formula & symmetry & system & functional & cell length a [Å] & c [Å] & ρ$_{calc}$ [g/cm3] & average nearest-neighbour interatomic distance [Å] & shortest Zn nearest-neighbour distance [Å] & longest Zn bond length in the first coordination shell [Å] \\
\hline
ZnCu2 & I4/mmm & -1% biaxial strain in the (001) plane & DFT-PBE & 2.909 & 8.992 & 8.402 & 2.536 & 2.554 & 2.554 \\